Calculated properties

[DFT (r2SCAN)] BaNi12B6 in R-3m: net magnetic moment = 0.00 μB per atom
[r2SCAN+rVV10] ordered MoTe0.5S1.5 in P3m1: net magnetic moment = 0.00 μB per atom
[DFT (r2SCAN)] CeNiBi in F-43m (remark: the magnetic order is undecided): net magnetic moment = 0.33 μB per atom
[hybrid DFT (HSE06)] Y2CuGe4O12 in P-1 (remark: the magnetic order is undecided): net magnetic moment = 0.05 μB per atom
[r2SCAN+U] AlVO3 in R-3 (remark: the magnetic order is undecided): net magnetic moment = 0.00 μB per atom
[r2SCAN+rVV10] K2NaCl3 in P-3m1: net magnetic moment = 0.00 μB per atom
[r2SCAN+rVV10] Ga8BiAs7 in F-43m: net magnetic moment = 0.00 μB per atom
[r2SCAN+rVV10] Hg3TeS2 in Cc: net magnetic moment = 0.00 μB per atom
[DFT (r2SCAN)] Ta3WMo in C2/m: net magnetic moment = 0.00 μB per atom
[DFT (r2SCAN)] CsCl-type FeCo: net magnetic moment = 2.41 μB per atom [expt.: saturation moment per atom 2.35 μB (CuZn type, 0 K, ordered state)]
[DFT (r2SCAN)] Th3Pt5 in P-62m: net magnetic moment = 0.00 μB per atom
[r2SCAN+U] MgV4O8 in Imm2: net magnetic moment = 0.00 μB per atom